{"compound": "a-InGaZnO4 cooled at a rate of 270 × 10¹² K/s", "system": "Ga atom (bonded to 4 O; 3.26 Å from the defect) at an O vacancy (charge +2; the missing O was bonded to 1 In and 3 Zn; nearest metals Zn at 1.9 Å, Zn at 2.1 Å, In at 2.6 Å, Zn at 2.9 Å and Ga at 3.3 Å)", "method": "HSE06 on r²SCAN geometries", "remark": "such values missed their lab check; a learned potential made the glass; includes a lasting rearrangement of the glass; the sign means little, as η is near 1", "⁷¹Ga quadrupole coupling C_Q (eQV_zz/h) [MHz]": -16.4}